Calculations on Ti₃Cr₃C₂N₄ (P3m1, #156) with revPBE (remark: doubtful) yield a net spin moment of 0.47 Bohr magnetons per atom. Calculations on Bi3Se4Br (C2/m) with DFT (PBEsol) yield a shortest Se–neighbor distance in the first coordination shell of 2.723 angstrom and a largest Se–ligand distance in the first coordination shell of 2.840 angstrom. With DFT (PBEsol), we obtain for CoZnCr₄O₈ (F4̄3m, #216) a ΔHf of -1.76 eV per atom. Calculations on LiFePO₄ (lithium ferrophosphate) (R3̄, #148) (biaxial ε∥ = +4.5%, (0001) plane) with DFT (PBE) (remark: not the ground state) yield a (0001) out-of-plane strain of -2.639 %.